r2SCAN meta-GGA run on Cu3Au12Al in P4/mmm finished: real relative permittivity (n² − k²) at 633 nm = -11, ε″(633 nm) = 4.8